Computed values

Compound & Symmetry & Theory & net magnetic moment μ [μB per atom] \\
\hline
Sr$_8$CaCu$_4$Re$_3$O$_{24}$ & Pm$\bar{3}$m, No. 221 & r²SCAN & 0.03 \\
FeIr3 & P63/mmc & r²SCAN & 0.00 \\
RbKMnF$_6$ & F$\bar{4}$3m, No. 216 & r²SCAN+U & 0.33 \\
Ag$_2$CuPt$_2$O$_6$ & C2/m, No. 12 & r²SCAN+U & 0.00 \\
LiTl3Cr2Cl9 & P-3m1 & r²SCAN+U & 0.47 \\
YCrOTe$_2$ & C2/m, No. 12 & r²SCAN & 0.62 \\
FeCo$_{14}$Ni & Amm2, No. 38 & r²SCAN & 1.79 \\
Cr$_3$Ni$_6$Rh$_2$ & P$\bar{1}$, No. 2 & r²SCAN & 0.00 \\
Ni6Pd2Pt & P42/mnm & r²SCAN & 0.65 \\
K$_2$EuCuCl$_6$ & I4/mmm, No. 139 & r²SCAN+rVV10 & 0.60 \\
CuZnP$_2$O$_7$ & P2$_1$/c, No. 14 & r²SCAN+U & 0.00 \\
NaCe$_4$N$_5$ & C2/m, No. 12 & r²SCAN & 0.19 \\